{"compound": "polar orthorhombic (Pca21) ZrO2 with Al on 12.5% of the cation sites and compensating vacancies on 3.12% of the O sites, with the dopants filling adjacent cation planes in turn, normal to the polar phase's b axis", "system": "stress-free, Zr28Al4O62 cell", "method": "HSE06", "remark": "not checked against measurements; the polar phase is strongly distorted", "bulk modulus (Voigt–Reuss–Hill average) [GPa]": 185, "shear modulus (Voigt–Reuss–Hill average) [GPa]": 79}
{"compound": "La,Y-codoped polar orthorhombic (Pca2_1) ZrO2 with La on 6.25% and Y on 6.25% of the cation sites and compensating vacancies on 3.12% of the O sites", "system": "relaxed lattice parameters and positions (zero stress), one Zr28La2Y2O62 SQS, no configurational averaging", "method": "r2SCAN+rVV10", "remark": "not checked against measurements; the polar phase is strongly distorted", "bulk modulus (Voigt–Reuss–Hill average) [GPa]": 199, "shear modulus (Voigt–Reuss–Hill average) [GPa]": 73}
{"compound": "polar o-ZrO2 with 6.25% of the cations replaced by Sr and 3.12% of the O sites left vacant as compensation", "system": "relaxed lattice parameters and positions (zero stress), one Zr30Sr2O62 SQS, no configurational averaging", "method": "HSE06", "remark": "not checked against measurements", "bulk modulus (Voigt–Reuss–Hill average) [GPa]": 187, "shear modulus (Voigt–Reuss–Hill average) [GPa]": 91}
{"compound": "monoclinic (P21/c) HfO2 with Y on 6.25% of the cation sites, Ti on 3.12% of the cation sites and compensating vacancies on 1.56% of the O sites", "system": "stress-free, one quasi-random Hf29Y2TiO63 cell", "method": "r2SCAN+rVV10", "remark": "not checked against measurements", "bulk modulus (Voigt–Reuss–Hill average) [GPa]": 190, "shear modulus (Voigt–Reuss–Hill average) [GPa]": 98}